Calculated properties

At the r²SCAN level, a chlorine–bismuth defect pair (Cl_{i}–Bi_{Si}) in Si (net magnetization 1 μB (q = +1), 0 μB (q = 0)) (remark: it has rearranged away from the named sites; one charge is never the lowest (negative U); the pair isn't bound at some charges) shows a mass-weighted displacement ΔQ between the charge states (+1/0) of 3.87 amu^½ Å and a largest displacement of an atom between the charge states (+1/0) of 0.42 Å. At the r²SCAN level, an H atom (neighbours Zn at 1.62 Å (which has 3 O), In at 2.00 Å (5 O); nearest O at 2.62 and 2.86 Å) at an O vacancy holding one H (charge 0; as H on metal; the missing O was bonded to 2 In and 2 Zn; nearest metals Zn at 1.8 Å, In at 2.1 Å, Zn at 2.5 Å, In at 2.5 Å and Zn at 3.7 Å) in a-InGaZnO (In:Ga:Zn = 3:1:1) (remark: not checked against measurements; a learned potential made the glass; it may ionize in a larger cell; this form is never the stable one in HSE06) shows an isotropic ¹H hyperfine coupling of 25.5 MHz, a principal ¹H hyperfine value (smallest in size) of 23.3 MHz, a principal ¹H hyperfine value (middle in size) of 23.7 MHz and a principal ¹H hyperfine value (largest in size) of 29.4 MHz. At the r²SCAN-D4//ωB97X-D3(BJ) level, an intermediate of the gas-phase ligand exchange V(N(CH3)2)4 + AlH3 → VH(N(CH3)2)3 + AlH2(N(CH3)2) (doublet, both the original and the newly formed bonds present) (remark: not checked against measurements) shows an enthalpy at 298 K relative to the separated reactants of -144.6 kJ/mol. At the HSE06 on r²SCAN geometries level, an O atom (bonded to 1 Ga and 2 Zn; 2.86 Å from the defect) at two interstitial H from a split H2 (charge 0; as one H on metal and a hydroxyl; the metals nearest to either H are Zn at 1.7 Å, Zn at 1.8 Å, Ga at 2.3 Å, Zn at 2.5 Å and In at 2.7 Å) in a-InGaZnO (In:Ga:Zn = 1:3:6) (remark: such values missed their lab check; a learned potential made the glass) shows a quadrupole coupling C_Q of ¹⁷O of 5.24 MHz. At the PBEsol on r²SCAN geometries level, Sn migration by the interstitial mechanism in NbC (Fm-3m) (remark: not checked against measurements; the ideal crystal is unstable in this method) shows a migration barrier (in all three dimensions) of 4.10 eV, a solution energy at the highest saddle (against bulk Sn) of 15.32 eV, an energy of the true interstitial above the lowest form, where it takes a host atom's site of 2.49 eV and a migration barrier as a true interstitial, never resting on a host atom's site of 1.61 eV. According to r²SCAN-D4/SMD//B3LYP-D4, the breaking of the silicon–silicon bond in SiF3-Si(SiH3)2GeH3 (a molecular model of SiGe) by the HF2⁻ ion in water (microsolvated by 3 extra waters, 1 mol/L etchant, associative route) (remark: this method missed its lab check) has a Gibbs energy of the reactant complex relative to the separated reactants (25 °C) of 17.3 kJ/mol, a Gibbs energy of the first intermediate relative to the separated reactants (adduct, 25 °C) of -14.7 kJ/mol, a Gibbs energy of the second transition state relative to the separated reactants (Si-F forms and H transfer, 25 °C) of -0.6 kJ/mol, a Gibbs energy of the second intermediate relative to the separated reactants (adduct, 25 °C) of -20.0 kJ/mol, a Gibbs energy of the third transition state relative to the separated reactants (Si-Si breaks, 25 °C) of 6.7 kJ/mol and a Gibbs energy of the third intermediate relative to the separated reactants (with the bond broken and a new group on the center, 25 °C) of -17.7 kJ/mol. According to RPBE on r²SCAN geometries, an extra Na atom in amorphous W39Si23N38 (relaxed from the largest voids, mean over sites) (remark: not checked against measurements; a learned potential made the glass; the glass settled further at some sites) has a solution energy (against bulk Na) of -0.07 eV. At the HSE06 level, Zr on Hf's site next to interstitial Cu in monoclinic HfO2 (P21/c) (charge +2, spin 1/2, about C1 symmetry, nucleus: Cu with 4 O at 1.90 to 1.91 Å and 2 Hf at 2.55 Å, part of the defect and with the most spin) (remark: transition-metal guests' couplings missed their lab check; much of the isotropic part may be the PAW potential's error; the orbital term is left out, and may be large) shows a principal ⁶³Cu hyperfine value (smallest in size) of -117 MHz, a principal ⁶³Cu hyperfine value (middle in size) of -118 MHz, a principal ⁶³Cu hyperfine value (largest in size) of -891 MHz and a core-polarization part of the isotropic ⁶³Cu hyperfine coupling of -192 MHz. At the HISS level, an O vacancy in amorphous Ga2O3 (180-atom sample no. 4) (remark: a learned potential made the glass; not checked against measurements; corrected for the glass's own relaxation; a lower path may be missing) shows a long-range migration barrier from the deepest site (charge +2) of 1.68 eV. According to r²SCAN, an O atom (bonded to 2 In and 1 Zn; 3.78 Å from the defect) at interstitial H (charge -1; as a hydroxyl; nearest metals Zn at 2.5 Å, Zn at 2.5 Å, In at 2.7 Å, Ga at 2.7 Å and Zn at 3.2 Å) in a-InGaZnO (In:Ga:Zn = 2:1:3) (remark: not checked against measurements; a learned potential made the glass; it may ionize in a larger cell; metals trap two of the electrons, and in HSE06 such forms are almost never as stable as charge +1; without the cell's charged background, about 0.2 eV higher per unit of positive charge; with the core hole its sign may differ) has an initial-state O 1s binding-energy shift (relative to its element's mean in the defect-free film) of -0.70 eV and an initial-state O 1s binding-energy shift (relative to the same atom without the defect) of -0.18 eV. At the B3LYP-D4/C-PCM with no outer waters level, the [Mn(C3H4N2)2(H2O)5]2+ cation in aqueous media (pentagonal bipyramidal, sextet, ligand bound by 2 ring N, protonated at ring N ×2; ligand, in any protonation state: pyrazole) shows a bond length from Mn to the ligand's ring N of 2.177 Å, a shortest bond length from Mn to water of 2.308 Å and a longest bond length from Mn to water of 2.394 Å. According to r²SCAN, substitutional barium on the indium site (BaIn) in InN has a Bader charge of the Ba atom (defect charge 0) of 1.38 e. According to HSE06 ΔSCF on r²SCAN geometries, an O atom (neighbours Zn at 2.04 Å (which has 4 O), Zn at 2.05 Å (3 O), In at 2.06 Å (6 O), In at 2.13 Å (6 O); 3.56 Å from the defect) at an O vacancy holding one H (charge -1; as H on metal; the missing O was bonded to 1 In, 1 Ga and 1 Zn; nearest metals In at 1.9 Å, Ga at 2.0 Å, Zn at 2.4 Å, In at 2.5 Å and Ga at 3.0 Å) in a-InGaZnO (In:Ga:Zn = 3:2:1) (remark: not checked against measurements; a learned potential made the glass; it may ionize in a larger cell; metals trap two of the electrons, and in HSE06 such forms are almost never as stable as charge +1; includes a lasting rearrangement of the glass; without the cell's charged background, about 0.2 eV higher per unit of positive charge) has a core-level O 1s binding-energy shift (relative to its element's mean in the defect-free film) of -0.17 eV. According to rev-vdW-DF2 on r²SCAN+rVV10 geometries, the reaction Si-O + HCl → Si-Cl + H-O of one molecule with one Si-O bond in amorphous SiOₓ with x = 1.75 (modelled as Si40O70) (lowest found in a search over such bonds) (remark: barely checked against measurements; the glass is a bond-switching model; probably about 0.2 eV too low, to judge by coupled cluster on molecules) has a transition-state energy (relative to the free gas and the empty glass) of 0.27 eV. According to r²SCAN+rVV10 on rev-vdW-DF2 geometries, an ordered monolayer of the thiol C4H10S (R-SH → RS* + ½ H2, R = butyl) on bare β-Mo2N(001) (3.69 molecules/nm², 2 per cell) (remark: not checked against measurements; r2SCAN+rVV10's magnetism here may be an artefact; the uncoated surface has a lower, rebuilt form) has a reaction energy per molecule (from the uncoated surface and the gas, negative if favourable) of -2.56 eV. According to rev-vdW-DF2, the band of the antisymmetric La-O stretch of OH bonded to three La (mixed with the bend of OH bonded to three La; 2 modes per cell) at the reacting site after the step O-H* + MoO2Cl2 → O-MoO2Cl* + HCl on hydroxylated (0001) surface of hexagonal La2O3 with 10.0 OH groups per square nanometer (computational cell 1.2 nm² in area) (remark: such values missed their lab check in r2SCAN+rVV10; one of several forms of this termination; the product may have lower forms; less sure, as it couples to atoms that were held) has a harmonic wavenumber (intensity-weighted mean) of 415 cm-1. According to G0W0@ωB97X-D3(BJ)//ωB97X-D3(BJ), gaseous SnCl3(NHtBu) (name: (tert-butylamido)trichlorotin) (remark: not checked against measurements) has a binding energy of occupied level 14 (counted from the highest, with levels of like energy grouped) of 19.0 eV, a binding energy of occupied level 15 (counted from the highest, with levels of like energy grouped) of 22.8 eV, a binding energy of occupied level 16 (counted from the highest, with levels of like energy grouped) of 24.6 eV, a binding energy of occupied level 17 (counted from the highest, with levels of like energy grouped) of 24.9 eV, a binding energy of occupied level 18 (counted from the highest, with levels of like energy grouped) of 25.6 eV and a binding energy of occupied level 19 (counted from the highest, with levels of like energy grouped) of 27.9 eV. According to HSE06 on r²SCAN geometries, an O atom (of a hydroxyl; neighbours Zn at 2.05 Å (which has 4 O), Zn at 2.10 Å (5 O), In at 2.30 Å (6 O); H at 0.969 Å; 0.97 Å from the defect) at interstitial H (charge +1; as a hydroxyl; nearest metals Zn at 2.4 Å, Zn at 2.5 Å, Zn at 2.6 Å, Zn at 2.7 Å and In at 2.7 Å) in In-Zn-O in the amorphous phase (In:Zn at. ratio 1:2) (remark: such values missed their lab check; a learned potential made the glass) has a quadrupole coupling C_Q of ¹⁷O of -6.31 MHz and a field-gradient asymmetry η of 0.46. According to r²SCAN with HSE06 band edges, Rh on Sr's site in cubic SrTiO3 (Pm-3m) (in the growth that favours it most, with chemical potentials relative to the elements of 0 eV for Rh and -5.76 eV for Sr) (remark: not checked against measurements) has a formation energy with Fermi level at valence band top (charge +3) of -2.18 eV, a formation energy with Fermi level at valence band top (charge +2) of -1.48 eV, a formation energy with Fermi level at valence band top (charge +1) of -0.51 eV, a formation energy with Fermi level at valence band top (charge 0) of 1.90 eV, a formation energy with Fermi level at valence band top (charge -1) of 4.37 eV and a formation energy with Fermi level in mid gap of 1.15 eV. According to r²SCAN ΔSCF, a Ga atom (neighbours O at 1.82, 1.86, 1.87 and 1.93 Å; nearest metal Ga at 2.88 Å; 2.46 Å from the defect) at interstitial H (charge +1; as a hydroxyl; nearest metals Ga at 2.5 Å, In at 2.6 Å, Ga at 2.6 Å, Ga at 2.7 Å and In at 2.8 Å) in In-Ga-O in the amorphous phase (In:Ga at. ratio 1:5) (remark: not checked against measurements; a learned potential made the glass; without the cell's charged background, about 0.2 eV higher per unit of positive charge) has a core-level Ga 2p binding-energy shift (relative to its element's mean in the defect-free film) of 0.86 eV. At the ωB97M(2) with measured sublimation enthalpies level, the reaction Co(iPr-amd)2(g) + 24 N2O(g) → Co(s) + 12 CO2(g) + 4 HCN(g) + 15 H2(g) + 24 N2(g) (iPr-amd: N,N'-diisopropylacetamidinate) (remark: the same calculation in ωB97M-V missed its lab check) shows a reaction enthalpy at 298 K of -62.09 eV. According to HSE06 on r²SCAN+rVV10 geometries, rock salt Zn0.67Mg0.33O with Ti on 4.17% of the cation sites and compensating vacancies on 4.17% of the cation sites (stress-free, one quasi-random Zn28Mg16Ti2O48 cell) (remark: not checked against measurements) has a highest filled level relative to the wurtzite phase's (aligned at the anions) of 0.18 eV and a lowest empty level relative to the wurtzite phase's (aligned at the anions) of 0.56 eV. According to r²SCAN+rVV10//rev-vdW-DF2, N(CH3)2-precovered (3.7 nm⁻²), Si-terminated Mo3Si(110) with adsorbed Si2H6 (slab area 1.35 × 10⁻¹⁴ cm² per cell) (remark: the same calculation in rev-vdW-DF2 missed its lab check on clean surfaces; the layer rearranges into a higher form than its reference, and a lower one may exist; an adsorbate has partly split; an adsorbed state may be short-lived; the search may have missed a lower arrangement of the layer) has an adsorption energy (negative if bound) of -1.71 eV and a change in adsorption energy from the clean surface (positive if weaker) of 0.16 eV. At the HSE06 level, a hydrogen interstitial (H_{i}) in cubic BAs (net magnetization 0 μB (q = +1), 1 μB (q = 0)) (remark: such energies were too low in their lab check) shows a vertical emission energy if radiative (electron capture at charge +1) of 0.86 eV, a vertical photoionization energy (electron release from charge 0) of 1.40 eV, a vertical emission energy if radiative (hole capture at charge 0) of 0.43 eV and a vertical photoionization energy (hole release from charge +1) of 0.96 eV. At the DD-r²SCAN level, substitutional tantalum on the cadmium site (TaCd) in CdTe (net magnetization 0 μB (q = +3), 1 μB (q = +2)) (remark: such values missed their lab check) shows a relaxation energy (charge +3, from the geometry of charge +2) of 0.28 eV, a Huang Rhys factor (charge +3, from the geometry of charge +2) of 22, an effective phonon energy (charge +3, along the +3/+2 configuration coordinate) of 12 meV, a relaxation energy (charge +2, from the geometry of charge +3) of 0.30 eV, a Huang Rhys factor (charge +2, from the geometry of charge +3) of 22 and an effective phonon energy (charge +2, along the +3/+2 configuration coordinate) of 13 meV. At the level of a mean-field microkinetic model on rev-vdW-DF2 (worse than guessing on published processes), thermal ALD of Ni on Ni(111) using nickelocene followed by (CH3)3CNH2 (doses: 10 Pa for 2 s then 100 Pa for 10 s, with 5 s purges) (remark: this model missed its lab check; the model has no sink for the precursor's carbon, so any that stays limits growth; no growth of Ni, with solid C favoured; that may be false, as this functional puts deposition too far uphill) shows a net Ni growth per cycle (100 °C) of 0.00 atoms/nm², a net Ni growth per cycle (200 °C) of 0.00 atoms/nm², a net Ni growth per cycle (300 °C) of 0.00 atoms/nm² and a net Ni growth per cycle (400 °C) of 0.00 atoms/nm². According to rev-vdW-DF2, Cu(hfac)(cod) adsorbed on Al-terminated θ-CuAl2(001) precovered with 15.9 Al per nm² (1.83 nm² cell, cod: 1,5-cyclooctadiene, hfac: hexafluoroacetylacetonate) (remark: the surface itself rearranges) has a Cu-O bond length within the adsorbate of 2.09 Å and a longest C-F bond length within the adsorbate of 1.37 Å. According to PBEsol, the band of the antisymmetric C-H stretch of CH3 bonded to C (one mode per cell) at the reacting site before the step Et* + H* → C2H6 (earlier: C2H6 dissociates at a bond to H) on bare (110)-oriented Mo (computational cell 1.1 nm² in area) (remark: not checked against measurements) has an infrared intensity (per cell, field normal to the surface) of 0.0 km/mol. According to PBEsol ΔSCF on r²SCAN+rVV10 geometries, an F atom (in F2N; bonded to N; one of 2 alike) of reacted NF3 (split into F2N (on Ge) and F (on Ge)) on (OH + H)/Ge(100)-(2×1) (one pair per dimer, all OH on one side of the row) (adsorbed at an areal density of 0.78/nm²) (remark: other products may be lower; less sure, as electrons probably drifted into a level that the hole pulls down) has a core-level F 1s binding energy (from the vacuum level of the adsorbate-free surface, calibrated to one measured line) of 690.78 eV. At the HSE06 on r²SCAN geometries level, a Ga atom (bonded to 4 O; 2.56 Å from the defect) at interstitial H (charge -1; as a hydroxyl; nearest metals Ga at 2.3 Å, Ga at 2.6 Å, In at 2.6 Å, Ga at 2.6 Å and In at 2.7 Å) in amorphous In-Ga oxide (In:Ga = 1:1) (remark: such values missed their lab check; a learned potential made the glass; metals trap two of the electrons, and in HSE06 such forms are almost never as stable as charge +1; includes a lasting rearrangement of the glass) shows a quadrupole coupling C_Q of ⁷¹Ga of 20.5 MHz. At the transition-state theory on RPBE with r²SCAN+rVV10's prefactor level, a single Au adatom on Al(111) under 3% of biaxial tension (remark: not checked against measurements) shows a rate per path of hopping in the easiest direction (25 °C) of 2.1e+10 s⁻¹ and a rate per path of hopping in the easiest direction (100 °C) of 5e+10 s⁻¹. According to HSE06 (partly with r²SCAN force constants) + T-matrix and Boltzmann transport, a vacant O lattice site in rutile GeO2 (charge state 0, defect concentration 1×10²⁰ cm⁻³, orientational average) (remark: the same calculation in r2SCAN missed its lab check; a lower structure may have been missed; this charge state may not be the stable one) has a lattice thermal conductivity at 200 K of 55.3 W/(m K), a lattice thermal conductivity at 400 K of 28.0 W/(m K) and a lattice thermal conductivity at 600 K of 19.1 W/(m K).